| Crystal | Case | Method | EA [eV] |
|---|---|---|---|
| Zr2S3Se | sheet | LAK | 5.17 |